First-principles data

* FeHSe2 in Pnnm, no. 58, -2% biaxial strain in the (001) plane: DFT (PBE) largest spin moment on one atom 0.786 μB, energy relative to the unstrained cell 6.792 meV/atom, mean in-plane stress, positive in tension -4.072 GPa
* Ag4FeO6Sb in C2/c, no. 15: PBE+U largest spin moment on one atom 4.270 μB